{"formula": "Nb", "sg": "Im-3m", "case": "substitutional-interstitial Ti-O pair (Ti on the Nb site), supercell of 108 sites, pair distance 2.15 Å, 4 shared host neighbours, O with 5 neighbouring Nb", "xc": "r²SCAN", "shortest O-Nb distance [Å]": 2.06}
{"formula": "Nb4N3", "sg": "I4/mmm", "case": "O bound to the Nb vacancy, the lowest of the inequivalent Nb sites, O next to 5 Nb, host N displaced off the lattice sites", "xc": "r²SCAN", "shortest O-Nb distance [Å]": 2.24, "distance of O from the nearest ideal N site (a vacated one) [Å]": 0.12, "distance of O from the nearest vacated Nb site [Å]": 2.4}